{"compound": "hexagonal La2O3", "space_group": "P-3m1", "system": "+2% biaxial strain in the (11-20) plane", "measured": "unstrained La2O3 (P-3m1): static permittivity = 30 (approximate)", "method": "PBEsol", "static dielectric constant κ": 29.0}
{"compound": "Na₃CaYS₄", "space_group": "P-43m", "method": "PBEsol", "static dielectric constant κ": 7.3}
{"compound": "AuBGeS₄", "space_group": "I-4", "method": "PBEsol", "static dielectric constant κ": 13.0}
{"compound": "SrLaAlO4", "space_group": "I4mm", "measured": "SrLaAlO4 (tetragonal, I4/mmm): static permittivity = 16.8 (approximate)", "method": "PBEsol", "static dielectric constant κ": 21.2}
{"compound": "BeCu₂I₄", "space_group": "I-42m", "method": "PBEsol", "static dielectric constant κ": 6.6}
{"compound": "CaLiSeF", "space_group": "P4/nmm", "method": "PBEsol", "static dielectric constant κ": 12.1}
{"compound": "Zr4N2O5", "space_group": "I4cm", "system": "-1% biaxial strain in the (110) plane", "method": "PBEsol", "static dielectric constant κ": 25.8}
{"compound": "GaBN₂", "space_group": "R3m", "method": "PBEsol", "static dielectric constant κ": 10.9}
{"compound": "LiAg2VS3Se", "space_group": "Cm", "method": "PBEsol", "remark": "doubtful", "static dielectric constant κ": 5.8}
{"compound": "CaB₄O₇", "space_group": "Cmcm", "method": "PBEsol", "static dielectric constant κ": 8.2}
{"compound": "RbKPb₂As₂", "space_group": "P3m1", "method": "PBEsol", "remark": "doubtful", "static dielectric constant κ": 15.0}
{"compound": "Rb₃NbO₈", "space_group": "I-42m", "method": "r2SCAN", "static dielectric constant κ": 8.2}